DFT results

1. Co7Fe3 [R-3m]: r2SCAN meta-GGA shear modulus μ 104 GPa, modulus of elasticity 265 GPa
2. Au3GaNi2Zn2 [P4/mmm]: r2SCAN meta-GGA shear modulus μ 25 GPa, modulus of elasticity 71 GPa
3. MnV2O7 [Pa-3]: r2SCAN+U shear modulus μ 37 GPa, modulus of elasticity 86 GPa
4. CsSSe2Sn [P-1]: r2SCAN+rVV10 shear modulus μ 10 GPa, modulus of elasticity 26 GPa